Simulation summary

DFT (r2SCAN) predicts that Ru2VZr [P4/mmm] (in the ZrTaRu2 lattice) (remark: doubtful) has a magnetic moment of 0.2 μB per atom. DFT (LDA) predicts that Ca2CoO3 [P-3m1] (in the Ca2MnO3 lattice) has a magnetic moment of 0.5 μB per atom. optPBE-vdW gives Au4HfMn [C2/m] a magnetic moment of 0.7 μB per atom. BEEF-vdW predicts that cubic Mn2RuSn [F-43m] has a magnetic moment of 1.8 μB per atom. DFT (r2SCAN) predicts that Mo3S4Se2 [Cm] (on the lattice of Hf3S4Se2) has a magnetic moment of 0.2 μB per atom. DFT (r2SCAN) gives L12 Co3Ti [Pm-3m] (-3.6% (111) biaxial strain, out-of-plane dimension fixed) (remark: doubtful) a magnetic moment of 0.7 μB per atom. DFT-PBEsol gives CoMn2 [P-3m1] (remark: doubtful) a magnetic moment of 1.6 μB per atom. hybrid DFT (HSE06) gives MnSb2 (manganese diantimonide) [I4/mcm] a magnetic moment of 1.3 μB per atom.